DFT results

According to DFT (PBE), Ag$_{2}$CuAl$_{9}$ (P4/mmm, #123) (under biaxial strain of +2.4% in the (001) plane) has an average DOS within approximately ±0.4 eV of the Fermi level of 0.370 states/eV per atom, a total energy per atom referenced to zero strain of 7.400 meV per atom and an average of the two in-plane principal stresses (tension taken as positive) of 3.239 GPa.

At the DFT (PBE) level, insizwaite (platinum dibismuthide) shows an average DOS within approximately ±0.4 eV of the Fermi level of 0.406 states/eV per atom and a relative energy E$_{rel}$ (reference: P31m structure) of -11.09 meV per atom.

At the PBE+D3(BJ) level, Mo₃ReS₅Se₃ (#8) shows an average DOS within approximately ±0.4 eV of the Fermi level of 0.245 states/eV per atom.

According to DFT (PBEsol), W$_{3}$Mo$_{5}$N$_{8}$ (Cm, #8) (under biaxial strain of -2% in the (001) plane) has an average DOS within approximately ±0.4 eV of the Fermi level of 0.412 states/eV per atom, a total energy per atom referenced to zero strain of 17.36 meV per atom and an average of the two in-plane principal stresses (tension taken as positive) of -14.46 GPa.